{"formula": "Chevrel phase LuMo₆S₈", "xc": "r²SCAN", "L*": 74, "CIELAB a*": 0.00, "CIE b*": 7, "C* value in CIELAB color space": 7}
{"formula": "Rb3BO3", "sg": "P21/c", "xc": "HSE", "theoretical E_gap [eV]": 4.18}
{"formula": "Ba₂Mg(BO₃)₂", "sg": "R3̄m", "xc": "r²SCAN", "B0 [GPa]": 98}
{"formula": "Sr3BiSe4", "sg": "I4/mmm", "xc": "r2SCAN+rVV10", "closest Bi–Se contact distance [Å]": 3.02, "closest Sr–Se contact distance [Å]": 3.07}